Computed values

PBE run on Hf2ZrTiO8 (Pmm2, No. 25), N substitutional on O (site 6 of 8), dopant: N, 6.25% finished: cell spin magnetic moment = 0.999 Bohr magnetons, maximum site-projected spin moment = 0.496 Bohr magnetons